First-principles data

AlMe3 adsorbed on amorphous SiO2 with 4.1 Si-CH3 per nm², coverage 0.69 per nm², intact
functional: r²SCAN+rVV10
remark: not checked against measurements; one small patch, and a learned potential made the glass; counts from the monomer, though the vapour can be largely dimers; at best metastable, as a reacted form is lower in r2SCAN+rVV10
ΔE_ads (negative means binding): -0.81 eV